Calculated properties

Calculations on ZnGa2Se2S2 (C2) (at 300 K) with r2SCAN meta-GGA yield a phonon frequency below which 50% of the heat is carried for a grain size of 100 nm of 56 cm⁻¹ and a phonon frequency below which 90% of the heat is carried for a grain size of 100 nm of 105 cm⁻¹.
With r2SCAN meta-GGA, we obtain for Zr2(PO4)2(SO4) (zirconium phosphate sulfate) (Cc) a wavenumber of the highest-lying longitudinal polar phonon of 1272 cm⁻¹.
Calculations on Ni3Zn2O8 (C2/m) (evaluated at temperature T = 300 K) with r2SCAN+U yield a lattice thermal conductivity κ_L of an individual 100 nm crystallite along the a axis of 5.7 W/mK, a b-axis κ_ph within one 100 nm crystallite of 9.7 W/mK and a lattice thermal conductivity along the c axis within a single 100 nm grain of 11 W/mK.
Calculations on Al2InN3 (Cmc2_1) with r2SCAN meta-GGA yield an average phonon frequency of the In atoms of 164 cm⁻¹, an average phonon frequency of the Al atoms of 431 cm⁻¹ and an average phonon frequency of the N atoms of 585 cm⁻¹.
With r2SCAN meta-GGA, we obtain for ZnAg2F8 (P2_1/c) (evaluated at temperature T = 300 K) a phonon frequency below which 50% of the heat is carried for a grain size of 100 nm of 46 cm⁻¹ and a phonon frequency below which 90% of the heat is carried for a grain size of 100 nm of 173 cm⁻¹.
With r2SCAN meta-GGA, we obtain for AlZn2AsO6 (C2/c) a Zn RMS displacement per axis at 0 K of 0.041 Å, an Al RMS displacement per axis at 0 K of 0.043 Å, an As RMS displacement per axis at 0 K of 0.032 Å and an O RMS displacement per axis at 0 K of 0.052 Å.
With r2SCAN meta-GGA, we obtain for GaTiSbO6 (P42nm) an average phonon frequency of the Ga atoms of 222 cm⁻¹, an average phonon frequency of the Ti atoms of 302 cm⁻¹, an average phonon frequency of the Sb atoms of 237 cm⁻¹ and an average phonon frequency of the O atoms of 473 cm⁻¹.
With r2SCAN meta-GGA, we obtain for HfBa2O2S2 (I4/mmm) a wavenumber of the highest-lying longitudinal polar phonon of 453 cm⁻¹.